Simulation summary

DFT (LDA) run on rhombohedral MnB2GeO6 (space group R-3), V_{Mn} (q = 0), 40-atom cell finished: total spin magnetic moment of the cell = 13 μ_B, highest spin moment of any atom = 4.021 μ_B
DFT-PBEsol run on monoclinic strontium chromium niobium oxide (Sr2CrNbO6) (space group C2/m), O_{i} (q = 0), 30-atom cell (remark: not the ground state) finished: total spin magnetic moment of the cell = 9 μ_B, highest spin moment of any atom = 2.331 μ_B
DFT-r2SCAN run on B-vanadia, Hf_{V}, 25% Hf finished: total spin magnetic moment of the cell = 1 μ_B, highest spin moment of any atom = 0.494 μ_B
DFT-PBEsol run on monoclinic Sr2CoZnO2Se2 (space group Cm), V_{Co} (q = 0), 32-atom cell (remark: doubtful) finished: total spin magnetic moment of the cell = 3 μ_B
DFT (LDA) run on orthorhombic WMoS3Se (space group Imm2), Fe_{Mo} (site 1 of 2), 1 in 4 finished: total spin magnetic moment of the cell = 1.999 μ_B, highest spin moment of any atom = 1.716 μ_B
WC run on Rb2PtBr2I4 (space group I4/mmm), neutral Br interstitial, 36-atom cell (remark: doubtful) finished: total spin magnetic moment of the cell = 1 μ_B, highest spin moment of any atom = 0.354 μ_B
DD-r²SCANH run on orthorhombic Ba4SeTe3 (space group Cmmm), V_{Ba} (q = 0) (next to 2 Se and 4 Te), 32-atom cell (remark: doubtful) finished: total spin magnetic moment of the cell = 2 μ_B
DFT-PBEsol run on tetragonal europium hydride bromide (space group P4/nmm), S_{Br}, 1 in 8 finished: total spin magnetic moment of the cell = 55 μ_B, highest spin moment of any atom = 6.685 μ_B
DFT (LDA) run on triclinic titanium mercury chloride (Ti2HgCl4) (space group P-1), Se_{Cl} (site 2 of 2), 1 in 16 (remark: doubtful: a missing or small moment may come from starting with too little spin, or none) finished: total spin magnetic moment of the cell = 0.000 μ_B, highest spin moment of any atom = 0.000 μ_B
optPBE-vdW run on monoclinic InAl5P5Sb (space group Cm), V_{P} (q = 0) (site 3 of 5), 36-atom cell (remark: doubtful: the k-mesh, or the interpolation on it, may be too coarse) finished: total spin magnetic moment of the cell = 0.444 μ_B, highest spin moment of any atom = 0.030 μ_B
DFT-r2SCAN run on tetragonal intermetallic Fe9PtNi2 (space group P4/mmm), Al_{Fe} (next to 8 Fe), 1 in 18 (remark: doubtful: the cells may differ in a second way, such as a distortion that only some of them made, so their differences needn't come from the stated change) finished: total spin magnetic moment of the cell = 49.59 μ_B
DFT-PBEsol run on monoclinic copper indium aluminum oxide (Cu4In3AlO8) (space group C2/m), V_{Cu} (q = 0) (2-fold site), 32-atom cell finished: total spin magnetic moment of the cell = 1 μ_B, highest spin moment of any atom = 0.129 μ_B
DFT-r2SCAN run on tetragonal Cs2GeCl5Br (space group I4mm), Se_{Br}, 1 in 4 finished: total spin magnetic moment of the cell = 1 μ_B, highest spin moment of any atom = 0.540 μ_B
r²SCAN+D4 run on monoclinic strontium calcium oxide (SrCa5O6) (space group C2/m), Na_{Ca} (site 1 of 3), 1 in 15 (remark: doubtful: the moment doesn't fit the electron count, so bands are partly filled on this k-mesh) finished: total spin magnetic moment of the cell = 0.782 μ_B, highest spin moment of any atom = 0.149 μ_B
DFT-PBEsol run on orthorhombic germanium disulphide (space group Fdd2), Fe_{Ge} (site 1 of 2), 1 in 12 (remark: doubtful: it relaxed to a cell whose proportions differ from the given one's by over 8%) finished: total spin magnetic moment of the cell = 4 μ_B, highest spin moment of any atom = 2.733 μ_B
DFT-r2SCAN run on tetragonal lithium magnesium titanium oxide (Li2MgTiO4) (space group I-4m2), Li_{i} (q = 0), 40-atom cell (remark: doubtful) finished: total spin magnetic moment of the cell = 0.111 μ_B, highest spin moment of any atom = 0.023 μ_B